First-principles data

- loss of one H atom from adsorbed CH3CH(CH3)OH to the Mo(110) surface, leaving CH3CH(CH3)O* and H*, at a C6H6 precoverage of 1.7 per nm², 1.75 nm² cell: rev-vdW-DF2 breaking O-H bond distance at the TS 1.18 angstrom, magnitude of the imaginary frequency at the transition state in the rigid-slab approximation 1038 cm^-1, total net Bader charge of the adsorbed species in the TS geometry -0.41 e, zero-point energy contribution to the forward activation barrier -0.17 eV
- S diffusion along the Σ11 [1-10] symmetric tilt boundary with a (113) boundary plane in fcc Ag: RPBE (remark: the same calculation in r2SCAN missed its lab check) activation energy for diffusion along [1-10] (including any defect formation energy) 0.80 eV, activation energy for diffusion along [33-2] (including any defect formation energy) 0.95 eV, minimum activation energy over directions, referenced to bulk diffusion -0.10 eV, minimum Qgb plus segregation energy, relative to lattice diffusion -0.18 eV
- Si–O scission (cluster: Si(CH3)(OH)2-OSi(OH)3, model for: low-k OSG, etchant: aq. HF2⁻), 3 further explicit waters, etchant at 1 mol/L, associative path: ωB97M-V/SMD//B3LYP-D4 (remark: this method missed its lab check) Gibbs energy change ΔG for forming the prereaction complex from the separated reactants at 25 °C -2.8 kJ mol⁻¹
- AlTi2N in P63/mmc, No. 194, vacancy-assisted vanadium migration, on Al's site, paired with a vacancy of Al: PBEsol on r²SCAN geometries local magnetic moment on V in the most stable configuration 0 μB
- reaction Al(CH3CH(CH2)CH3)(CH3)* → Al(CH3CH(CH2)CH3)* + CH3* on Al-terminated D023-ZrAl3(110): rev-vdW-DF2 (remark: this method missed its lab check; no saddle, as the path falls straight to the products; the top lies below the separated reactants or products) forward barrier on the proposed reaction coordinate, measured from the adsorbed reactant -0.02 eV
- non-crystalline In–Ga–Zn oxide with [In]:[Ga]:[Zn] = 4:1:1, In atom (bonded to 5 O and 1 H; to 6 O without the defect; 2.04 Å from the defect) at an O vacancy holding one H (charge +1; as H on metal; the missing O was bonded to 3 In and 1 Zn; nearest metals In at 2.2 Å, In at 2.3 Å, Zn at 2.5 Å, In at 2.6 Å and Ga at 3.3 Å): r²SCAN (remark: not checked against measurements; a learned potential made the glass; without the cell's charged background, about 0.2 eV higher per unit of positive charge; with the core hole its sign may differ) initial-state indium 1s core-electron binding energy minus its mean value in the film without defects -0.01 eV, initial-state In 1s core-level binding energy shift relative to the same atom in the defect-free structure 0.44 eV
- amorphous In-Zn mixed oxide with a molar In-to-Zn ratio of 1:5, O atom (bonded to 2 In and 2 Zn at 2.01 to 2.32 Å), defect-free, quenched sample 4: r²SCAN (remark: such values missed their lab check; a learned potential made the glass) ¹⁷O quadrupolar coupling constant C_Q 3.55 MHz, asymmetry parameter of the nuclear quadrupole interaction 0.36
- aqueous cleavage of the Si-P bond of SiH2(OH)-PH2 (a cluster model of phosphorus-doped silicon) by HF2⁻ with NH4⁺, 3 further explicit waters, etchant at 1 mol/L, its parts already together, associative path: ωB97M-V/SMD//B3LYP-D4 (remark: this method missed its lab check) ΔG‡ at 25 °C (maximum rise in G from the reactants or any prior minimum) 58.6 kJ mol⁻¹, base-10 logarithm of the per-bond Eyring rate in s⁻¹ at 25 °C and a pre-associated etchant concentration of 1 mol L⁻¹ 2.5
- HfO2 in Pca21, Si on Hf's site next to Y on Hf's site, in its lowest form at each charge: DD-r²SCAN (remark: the pair may not be bound; not checked against measurements) relaxation volume (charge state -3, electron reservoir at the VBM) 16.5 Å3, relaxation volume (charge state -3, electron reservoir at the CBM) 11.0 Å3, biaxial strain coefficient of the formation energy ((001) plane, tensile strain positive) in charge state -3, Fermi energy at the valence-band maximum -394 meV/%, strain derivative of the defect formation energy under uniaxial tension along [100], charge state -3, Fermi level at the VBM -70 meV/%
- clean Ni(111), ordered monolayer of the amine C8H19N (R-NH2 → RNH2*, R = octyl): BEEF-vdW on rev-vdW-DF2 geometries (remark: not checked against measurements; a small difference, which magnifies errors; at one density or more, not every molecule is bonded to the surface) reaction energy ΔEr per molecule inserted into the monolayer (from 4.81 to 5.50 molecules/nm², negative if downhill) -0.9 eV
- the reaction Zn(C2H5)2* → Zn(C2H5)* + C2H5* on Ru(0001) precovered with 3.1 Me-amd per nm², 1.59 nm² cell, Me-amd: N,N'-dimethylacetamidinate: harmonic transition-state theory on optB88-vdW//rev-vdW-DF2 (remark: the same calculation in rev-vdW-DF2 missed its lab check on clean surfaces' barriers; may be too fast, as any rise to the separated fragments isn't counted) log10 k_fwd (s⁻¹) at 200 °C 10.3, log10 k_fwd (s⁻¹) at 300 °C 10.6, log10 k_fwd (s⁻¹) at 400 °C 10.7
- an O vacancy with added 2 H near the interface of SiO2 on the polar faces of Al0.25Ga0.75N, 1.0 Å into the amorphous SiO2 from interface 1, the metal face, (0001), of Al0.25Ga0.75N against SiO2: r²SCAN (remark: one site in one model; this method missed its lab check) O-H bond length, charge state +2 0.975 angstrom, O-H stretch harmonic vibrational frequency in the +2 charge state 3621 cm^-1, anharmonic oxygen-hydrogen stretching wavenumber, charge +2 3439 cm^-1, harmonic O-D stretch wavenumber at charge state +2 2636 cm^-1, anharmonic O-D stretch wavenumber at charge state +2 2539 cm^-1
- 4H-carborundum, oxygen–magnesium defect pair (O_i–Mg_Si), 4H polytype, charge +1, spin 1/2, on the quasi-cubic site of Si, about C1 symmetry, nucleus: Mg with 1 O at 1.99 Å and 4 C at 2.02 to 2.46 Å, part of the defect, 2.1 Å from the atom with the most spin: HSE06 ²⁵Mg quadrupolar coupling constant CQ -19.2 MHz, nuclear quadrupole coupling asymmetry η 0.85, spin density integrated over the atom's Voronoi cell 0.058 electrons, integrated s spin density inside the atomic PAW sphere -0.002 electrons, p-projected spin magnetization within the atom's PAW sphere 0.022 electrons, atomic d spin population ρd (PAW sphere) 0.007 electrons
- amorphous In-Ga mixed oxide with a molar In-to-Ga ratio of 1:5, In atom (with a share of the trapped electrons; neighbours O at 2.16, 2.16, 2.22 and 2.35 Å; nearest metal Ga at 2.66 Å; 5.17 Å from the defect) at interstitial H (charge -1; as a hydroxyl; nearest metals Ga at 2.5 Å, In at 2.7 Å, Ga at 2.7 Å, Ga at 2.9 Å and Ga at 2.9 Å): r²SCAN (remark: such values missed their lab check, which had only other elements; a learned potential made the glass; metals trap two of the electrons, and in HSE06 such forms are almost never as stable as charge +1; the sign means little, as η is near 1) C_Q (e²qQ/h) of ¹¹⁵In 316 MHz, asymmetry parameter of the nuclear quadrupole interaction 0.86
- amorphous Ga-Zn mixed oxide with a molar Ga-to-Zn ratio of 1:2, Zn atom (bonded to 4 O at 1.86 to 2.13 Å), defect-free, quenched sample 3: HSE06 on r²SCAN geometries (remark: such values missed their lab check; a learned potential made the glass) ⁶⁷Zn quadrupole coupling constant (C_Q) -32.5 MHz
- subsurface interstitial B under the N-terminated ε-TaN(10-11) surface, 1.2 B atoms/nm², most stable site 2.15 to 4.3 Å deep: rev-vdW-DF2 (remark: this method missed its lab check on pure metals) E_abs = E(host + B) − E(host) − [E(BH3, gas) − 3/2 E(H2, gas)] 3.02 eV, relative energy vs. surface B 3.53 eV